Simulation summary

Crystal  Space group  System  Functional  Remark  Density of states within about 0.4 eV of the Fermi level [states/eV per atom]
ZrTiSi4  F222  Ta substituting for Zr, 1 in 6  DFT-LDA  -  0.336
PtNiSi2  Pm  neutral Ni vacancy (site 2 of 3), 24-atom cell  r2SCAN meta-GGA  -  0.290
TiTaAl4  Amm2  Cd substituting for Al (site 2 of 4), 1 in 24  DFT (PBE)  -  0.422
cubic SnInNb6  Pm-3  Al-for-Sn substitution (Al(Sn)), 1 in 4  DFT (PBEsol)  doubtful: the average over energy may be far from the value at the Fermi level itself, and can even change the other way  1.219